Simulation summary

* CsNaTiO3 (space group Cmcm): DFT-r2SCAN avg. Bader charge (Cs) 0.82 e, avg. Bader charge (Na) 0.88 e, avg. Bader charge (Ti) 2.22 e, avg. Bader charge (O) -1.31 e
* TiV3O9 (space group Cc): r2SCAN+U avg. Bader charge (Ti) 2.46 e, avg. Bader charge (V) 2.28 e, avg. Bader charge (O) -1.03 e
* MgHfN2 (space group I4_1/amd): DFT-r2SCAN avg. Bader charge (Mg) 1.72 e, avg. Bader charge (Hf) 2.40 e, avg. Bader charge (N) -2.06 e
* Rh4AuZnGa2 (space group P4/mmm): DFT-r2SCAN avg. Bader charge (Rh) -0.38 e, avg. Bader charge (Au) -0.32 e, avg. Bader charge (Zn) 0.52 e, avg. Bader charge (Ga) 0.66 e